Calculated properties

DFT (r2SCAN) gives AsB2NaO6 (I41/a, No. 88) a density of 3.32 g/cm³, an energy above competing phases of 40 meV/atom and a cohesive energy of 5.41 eV/atom.

DFT (r2SCAN) predicts that F6Li3Lu (R-3, No. 148) has a density of 4.61 g/cm³, an energy above competing phases of 106 meV/atom and a cohesive energy of 5.00 eV/atom.